First-principles data

formula & space group & case & functional & remark & result \\
\hline
AgCuIn$_{10}$S$_{16}$ & P-4m2 & - & strained cells' levels (r2SCAN, without spin-orbit coupling) & - & electron deformation potential 5.7 eV \\
CaY$_3$In$_4$ & R-3m & (11-20) face & r2SCAN+rVV10 & - & specific surface energy 1.0 J/m² \\
Mn$_3$GaC & Pm-3m & - & r²SCAN & - & elastic shear modulus 70 GPa; Young's modulus of elasticity 174 GPa \\
NaSc3(H2PO3)6(HPO3)2 & P-1, no. 2 & - & r2SCAN+rVV10 & - & bulk modulus B 37 GPa \\
Ca$_2$CoIn$_8$ & P4/mmm & - & r²SCAN & - & calculated electronic band gap 0.0 eV \\
Zr$_3$SnO$_8$ & P1 & - & Meep, on r2SCAN with the gap of HSE06 & - & wire-grid extinction ratio (ER) at λ = 193 nm 13.4 dB; wire-grid transmission for the passed polarisation at 193 nm 20 % \\
CdIn$_2$Se$_2$S$_2$ & F-43m & - & r2SCAN+rVV10 & - & volume 25 Å3/atom \\
chalcopyrite AgInS$_2$ & - & (211) face & r2SCAN+rVV10 & - & specific surface energy 0.7 J/m² \\
Ca$_2$Ga$_2$O$_5$ & Pbca & (101) face & r²SCAN & - & specific surface energy 1.3 J/m² \\
BaNb$_5$O$_8$ & P4/m & - & r2SCAN, with independent particles & - & imaginary part of the film's refractive index at 365 nm 1.11; Re(ñ) of the film at 365 nm 2.29 \\
La4IrSe3 & Cmmm & - & r2SCAN+rVV10 & - & net spin moment 0.0 μB per atom \\
BaAuP & P6$_3$/mmc & - & r²SCAN & - & net spin moment 0.0 μB per atom \\
In$_8$SbAs$_7$ & F-43m & - & Boltzmann equation in r2SCAN & without scattering by electrons & max/min LTC anisotropy at 300 K (DFT-r2SCAN + BTE) 1.00; lattice thermal conductivity along the least conductive direction at 300 K (BTE, r2SCAN) 16.32 W m⁻¹ K⁻¹; r2SCAN BTE lattice thermal conductivity at 300 K, averaged over x, y and z 16.32 W m⁻¹ K⁻¹; average lattice thermal conductivity at 300 K for a grain size of 20 nm (r2SCAN) 2.54 W m⁻¹ K⁻¹ \\
hexagonal MnPtGa & P6$_3$/mmc & - & time-dependent r2SCAN & - & main peak position of the TDDFT energy-loss function 21.7 eV \\
As$_2$TeSe$_2$ & C2/m & - & phonons at Γ and the response to a field (r2SCAN+rVV10) & - & ε$_{static}$ as supplied to AMSET 73.3; effective POP energy 18 meV \\
Li2ZrTeO6 & R3 & - & r2SCAN+rVV10 & - & density ρ 5.14 g/cm3; energy above the convex hull of competing phases -4 meV/atom; atomization energy per atom 5.24 eV/atom \\
Sr$_2$Pd$_4$As$_3$ & I-4m2 & - & isotropic Eliashberg theory in r2SCAN & - & superconducting critical temperature T$_c$ from the isotropic Eliashberg equations 0.3 K \\
GeSiO$_4$ & I-4 & - & DD-RSH-CAM with spin-orbit coupling & - & calculated electronic band gap 10.1 eV \\
CuMnVO$_4$ & Cmcm & start: r²SCAN & spin-polarised G0W0@r2SCAN (with r2SCAN+U's spin-orbit coupling added) & - & spin–orbit-corrected G₀W₀(r²SCAN) bandgap 2.13 eV; splitting between majority- and minority-spin CBMs in r²SCAN-based G0W0 with spin-orbit interaction 0.00 eV; E(lowest empty d) − E$_{CBM}$ (G₀W₀/r²SCAN + SOC) 0.00 eV \\
CuMnGaS$_3$ & I-42d & - & r²SCAN & - & maximum on-site magnetic moment 4.09 μB; saturation magnetic polarisation J$_s$ 0.00 T; min(E$_{non}$-FM) − E$_{FM}$ -122 meV per magnetic atom \\
Sb$_4$(P$_2$Se$_6$)$_3$ & P2$_1$/c & - & r2SCAN+rVV10 & - & elastic shear modulus 13 GPa; Young's modulus of elasticity 33 GPa \\
LiSrBi & Pnma & - & Boltzmann equation in the hybrid HSE06 & - & off-diagonal share of the lattice thermal conductivity at 300 K in an HSE06 BTE calculation 3.00 %; κ$_L$ anisotropy (max/min) at 300 K from the HSE06 phonon BTE 1.63; lattice thermal conductivity along the least conductive direction at 300 K (BTE, HSE06) 1.77 W m⁻¹ K⁻¹; mean relative phonon linewidth at 300 K (BTE, HSE06) 2.20 %; average lattice thermal conductivity at 300 K (HSE06) 2.36 W m⁻¹ K⁻¹ \\
MgBe$_2$S$_3$ & Cc & - & Boltzmann equation in r2SCAN & - & r2SCAN BTE coherent share of κ$_{lat}$ at 300 K 1.26 %; max/min LTC anisotropy at 300 K (DFT-r2SCAN + BTE) 1.03; κ$_{lat}$ along the lowest-conductivity axis (T = 300 K, r²SCAN) 22.0 W m⁻¹ K⁻¹; average phonon linewidth-to-frequency ratio at 300 K from the Boltzmann transport equation with r2SCAN 0.65 %; r2SCAN BTE lattice thermal conductivity at 300 K, averaged over x, y and z 22.29 W m⁻¹ K⁻¹ \\
Mg$_2$Ni$_2$Sn & P-3m1 & - & r2SCAN+rVV10 & - & current spin polarization (I$_{maj}$ − I$_{min}$)/(I$_{maj}$ + I$_{min}$) 0.00 %; square root of the Fermi-surface average of v_F² 6.70 10⁵ m/s; lowest plasma frequency ω$_p$ along any direction 4.76 eV; bulk resistivity times mean free path, ρ$_{0λ}$ 10.0 10⁻¹⁶ Ω m²; best-axis ρλ product 8.8 10⁻¹⁶ Ω m²; resistivity–mean free path product along the least favorable axis 13.9 10⁻¹⁶ Ω m² \\